## WTiMo2Te8 [Pmm2], ε_[100] = -0.75%, uniaxial
rev-vdW-DF2 results
DOS within ~0.4 eV of EF: 0.451 states/eV per atom
energy relative to the unstrained structure: 0.508 meV/atom
uniaxial stress (tension positive): -0.687 GPa

## NiAuIn [P3m1]
PBE results
DOS within ~0.4 eV of EF: 0.484 states/eV per atom

## Zr2Ti2Pt3Si5 [C2], in the Zr2Ti2Ge3Si5 lattice
SCAN results
DOS within ~0.4 eV of EF: 0.632 states/eV per atom

## WSiC2 [P3m1], ε_[11-20] = -1%, uniaxial
PBEsol results
DOS within ~0.4 eV of EF: 0.332 states/eV per atom
energy relative to the unstrained structure: 1.315 meV/atom
uniaxial stress (tension positive): -3.674 GPa

## Pt3NiSi4 [Cmc21], -3% biaxial strain in the (001) plane
PBE results
DOS within ~0.4 eV of EF: 0.266 states/eV per atom

## Rh2NiAgAl12 [I4/mmm], under 4 GPa pressure
r2SCAN results
DOS within ~0.4 eV of EF: 0.315 states/eV per atom

## Cr3Se4 [C2/m], AFM stacking of FM (010) layers
LDA results
DOS within ~0.4 eV of EF: 0.510 states/eV per atom
largest single-site spin moment (m_max): 3.111 μB
energy difference ΔE relative to the ferromagnetically initialised solution: -30.40 meV per Cr atom
measured: Cr3Se4 (C2/m): ordered moment 3 μB (for Cr, 4.2 K, Cr II site)

## Sn3Pb3P8 [P-6], under 1 GPa pressure
PBE results
DOS within ~0.4 eV of EF: 0.485 states/eV per atom